Calculated properties

crystal & symmetry & case & functional & remark & result \\
\hline
Si$_{5}$Ge$_{6}$C & No. 6 & at a pressure of 3 GPa & GGA-PBEsol & - & density of electronic states g(E) within roughly 0.4 eV on either side of the Fermi level 0.086 states/eV per atom \\
Co$_{5}$CuTi$_{6}$ & No. 65 & fixed Co$_{5}$CuAl$_{6}$ cell & HSE06 & - & density of electronic states g(E) within roughly 0.4 eV on either side of the Fermi level 0.545 states/eV per atom \\
CrPt$_{2}$Cu & No. 123 & - & r²SCAN & - & density of electronic states g(E) within roughly 0.4 eV on either side of the Fermi level 0.523 states/eV per atom; Voigt–Reuss–Hill shear modulus 99.15 GPa; polycrystalline Young's modulus (Hill) 255.9 GPa; maximum spin magnetic moment on a single atom 2.940 μB; ν (Hill average) 0.291; longitudinal sound velocity v$_{l}$ (polycrystalline) 4.703 km s⁻¹ \\
Sn2Re2Se5Te3 & P3m1 & - & r2SCAN+rVV10 & doubtful: the average over energy may be far from the value at the Fermi level itself, and can even change the other way & density of electronic states g(E) within roughly 0.4 eV on either side of the Fermi level 0.514 states/eV per atom \\
NaRuO$_{3}$ & No. 167 & - & AM05 & not the ground state & density of electronic states g(E) within roughly 0.4 eV on either side of the Fermi level 0.736 states/eV per atom; spin polarization near E$_{F}$ 4.99 % \\
HfPtVS$_{6}$ & No. 163 & - & rev-vdW-DF2 & - & density of electronic states g(E) within roughly 0.4 eV on either side of the Fermi level 0.402 states/eV per atom; spin polarization near E$_{F}$ 85.73 %; maximum spin magnetic moment on a single atom 1.082 μB; energy relative to the ordered P312 structure -0.344 meV atom⁻¹ \\
La2YMn4Sn4 & Immm & at 2 GPa & HSE06 & not the ground state & density of electronic states g(E) within roughly 0.4 eV on either side of the Fermi level 0.512 states/eV per atom; spin polarization near E$_{F}$ -60.04 %; maximum spin magnetic moment on a single atom 4.381 μB \\
HfSnTe4 & P-3m1 & at 4 GPa & r2SCAN+rVV10 & - & density of electronic states g(E) within roughly 0.4 eV on either side of the Fermi level 0.309 states/eV per atom \\
Zr$_{7}$W$_{6}$O$_{30}$ & No. 143 & - & r2SCAN+rVV10 & - & density of electronic states g(E) within roughly 0.4 eV on either side of the Fermi level 0.197 states/eV per atom \\
Ta$_{3}$PdSi$_{3}$ & No. 12 & - & GGA-PBEsol & doubtful: the average over energy may be far from the value at the Fermi level itself, and can even change the other way & density of electronic states g(E) within roughly 0.4 eV on either side of the Fermi level 0.409 states/eV per atom \\
TiNbSnS$_{6}$ & No. 163 & fixed HfNbSnS$_{6}$ cell & rev-vdW-DF2 & doubtful: the average over energy may be far from the value at the Fermi level itself, and can even change the other way & density of electronic states g(E) within roughly 0.4 eV on either side of the Fermi level 0.277 states/eV per atom \\
ZrMo3S8 & Imm2 & +1% biaxial strain in the (010) plane & r2SCAN+D3(BJ) & doubtful: the average over energy may be far from the value at the Fermi level itself, and can even change the other way & density of electronic states g(E) within roughly 0.4 eV on either side of the Fermi level 0.273 states/eV per atom \\